Computed values

| Compound | Symmetry | Method | Result |
|---|---|---|---|
| tetragonal Rb3Na2Cl3F2 | I4/mmm | r2SCAN+rVV10 | hole mass (in the ab plane) 1.8 m_e |
| Ba2Au3Ga4Ge | P-4m2 | r2SCAN | plasma frequency 3.86 eV; rms Fermi velocity 5.07 ×10⁵ m/s; resistivity times mean free path 18.0 ×10⁻¹⁶ Ω m²; lowest plasma frequency 2.10 eV; highest plasma frequency 4.49 eV; resistivity times mean free path along best axis 13.7 ×10⁻¹⁶ Ω m² |
| tetragonal Sr5As2OS | P4/mmm | r2SCAN+rVV10 | electrons per atom (filled shells, As 4s) 1.8; band centre from the valence band top (filled shells, As 4s) -9.14 eV; electrons per atom (filled shells, As 4p) 5.0; band centre from the valence band top (filled shells, As 4p) -1.09 eV; electrons per atom (filled shells, O 2p) 5.4; band centre from the valence band top (filled shells, O 2p) -3.40 eV |
| orthorhombic Hf4GeC2 | Cmcm | r2SCAN | electrons per atom (filled shells, Hf 5d) 2.9; electrons per atom (filled shells, Ge 4s) 1.3; band centre from the Fermi level (filled shells, Ge 4s) -9.30 eV; electrons per atom (filled shells, Ge 4p) 3.1; band centre from the Fermi level (filled shells, Ge 4p) -3.11 eV; electrons per atom (filled shells, C 2p) 3.4 |